| compound | space group | case | functional | remark | result | measured |
|---|---|---|---|---|---|---|
| BP | P63/mmc | -0.75% biaxial strain in the (0001) plane | r2SCAN+rVV10 | - | hole mass (harmonic mean over directions) 0.337 m_e; energy relative to the unstrained cell 3.175 meV/atom; mean in-plane stress, positive in tension -3.833 GPa | - |
| Pb3SnMgTe5 | R3m | -3% uniaxial strain along [11-20], other dimensions held | DFT (LDA) | - | hole mass (harmonic mean over directions) 0.115 m_e | - |
| Pb2Sn3O8 | C2/m | - | DFT-PBEsol | doubtful | hole mass (harmonic mean over directions) 1.128 m_e | - |
| CdZn3S2Se2 | Pmm2 | - | DFT-PBEsol | - | hole mass (harmonic mean over directions) 0.282 m_e; shear modulus (Hill average) 26.29 GPa; Young's modulus (Hill average) 69.80 GPa; Poisson's ratio (Hill average) 0.327; longitudinal speed of sound in a polycrystal 4.527 km/s | - |
| C2N2S2Se | Pnma | +1.2% biaxial strain in the (001) plane | r2SCAN+D3(BJ)-ATM | - | hole mass (harmonic mean over directions) 2.367 m_e; energy relative to the unstrained cell 0.284 meV/atom; mean in-plane stress, positive in tension 0.206 GPa | - |
| BaTiS4 | C2/c | - | DFT-HSE06 | doubtful | hole mass (harmonic mean over directions) 1.107 m_e | - |
| TlPbI2Br | Pmmm | - | DFT (LDA) | - | hole mass (harmonic mean over directions) 0.360 m_e | - |
| InAl2P3 | C2/m | - | SCAN | doubtful | hole mass (harmonic mean over directions) 0.360 m_e | - |
| Rb3SbF6 | R3 | +1% biaxial strain in the (0001) plane | DFT-PBEsol | doubtful | hole mass (harmonic mean over directions) 5.741 m_e | - |
| chalcopyrite CuBSe2 | I-42d | -4.5% biaxial strain in the (001) plane | DFT-PBEsol | - | hole mass (harmonic mean over directions) 0.319 m_e; median energy of the optical transitions 4.472 eV; energy relative to the unstrained cell 34.68 meV/atom; mean in-plane stress, positive in tension -7.829 GPa | - |
| Cs2PbZn2S4 | C2/m | - | DFT (LDA) | - | hole mass (harmonic mean over directions) 1.157 m_e | - |
| C10H6O6 | C2/c | at 6 GPa | DFT (LDA) | - | hole mass (harmonic mean over directions) 1.524 m_e | - |
| MgRh2S4 | Fd-3m | - | DFT-r2SCAN | - | hole mass (harmonic mean over directions) 1.482 m_e; shear modulus (Hill average) 38.54 GPa; Young's modulus (Hill average) 103.3 GPa; elastic constant C11 144.4 GPa; elastic constant C12 89.95 GPa | - |
| Ca3La3As2PS3 | Cm | - | DFT-PBEsol | - | hole mass (harmonic mean over directions) 0.573 m_e | - |
| tetragonal BaMoO4 | - | - | DFT-HSE06 | doubtful | hole mass (harmonic mean over directions) 3.366 m_e | - |
| Ag2TlNbO4 | I-42m | - | DFT-r2SCAN | doubtful: it relaxed to a cell whose proportions differ from the given one's by over 8% | hole mass (harmonic mean over directions) 1.669 m_e | - |
| YBiC3N6 | Cm | - | TASK | - | hole mass (harmonic mean over directions) 0.356 m_e; median energy of the optical transitions 6.770 eV | - |
| HfSnS2Se2 | P-3m1 | - | r2SCAN+rVV10 | - | hole mass (harmonic mean over directions) 0.286 m_e | - |
| YSc2In2N5 | R3m | +1% uniaxial strain along [0001] | DFT-r2SCAN | - | hole mass (harmonic mean over directions) 0.438 m_e; energy relative to the unstrained cell 1.229 meV/atom; uniaxial stress, positive in tension 3.404 GPa | - |
| AgCd2GaS4 | Pmn21 | -1.2% uniaxial strain along [001] | DFT-PBEsol | - | hole mass (harmonic mean over directions) 0.375 m_e; energy relative to the unstrained cell 0.871 meV/atom; uniaxial stress, positive in tension -0.918 GPa | - |
| Li8SnPbO8 | Amm2 | - | MS0 | - | hole mass (harmonic mean over directions) 2.220 m_e | - |
| Sn4TeS7 | P3m1 | +1.5% biaxial strain in the (0001) plane | r2SCAN-L | doubtful | hole mass (harmonic mean over directions) 0.603 m_e | - |
| Na2Se5 | C2/m | - | MGGAC | - | hole mass (harmonic mean over directions) 0.471 m_e | - |
| C7H5P | Pc | - | r2SCAN+rVV10 | doubtful | hole mass (harmonic mean over directions) 2.423 m_e | - |
| M-fergusonite LuNbO4 | - | +1% uniaxial strain along [010] | r2SCAN+SOC | - | hole mass (harmonic mean over directions) 1.887 m_e; energy relative to the unstrained cell 0.765 meV/atom; uniaxial stress, positive in tension 2.054 GPa | - |
| CSe2 | P42/mnm | - | PBEsol+D3 | doubtful | hole mass (harmonic mean over directions) 0.935 m_e | - |
| MoO3-II | P21/m | - | r2SCAN+rVV10 | doubtful | hole mass (harmonic mean over directions) 1.704 m_e | - |
| LiGe2P3 | Cc | - | DFT-HSE06 | - | hole mass (harmonic mean over directions) 0.293 m_e | - |
| wurtzite CdSe | - | - | DFT-r2SCAN | - | hole mass (harmonic mean over directions) 0.283 m_e | hole mass 0.6 m_e (density-of-states) |
| Ag4Cl2IBr | Ama2 | - | DFT-r2SCAN | - | hole mass (harmonic mean over directions) 0.683 m_e; energy relative to the I-4 order 7.042 meV/atom | - |
| InAl5P2As4 | P3m1 | -1% biaxial strain in the (0001) plane | r2SCAN+D3(BJ) | - | hole mass (harmonic mean over directions) 0.310 m_e; median energy of the optical transitions 4.904 eV | - |
| CaS2 | Pa-3 | - | vdW-DF-C09 | - | hole mass (harmonic mean over directions) 0.961 m_e; shear modulus (Hill average) 14.34 GPa; Young's modulus (Hill average) 39.33 GPa; energy relative to the Pna21 structure 26.30 meV/atom; Poisson's ratio (Hill average) 0.371 | - |